{"formula": "C₄H₆S₆", "sg": "C2, No. 5", "xc": "r2SCAN+D4", "volume [Å³ per atom]": 16}
{"formula": "Ba₇O₂H₇Cl₃", "sg": "R3m, No. 160", "xc": "r2SCAN+rVV10", "volume [Å³ per atom]": 23}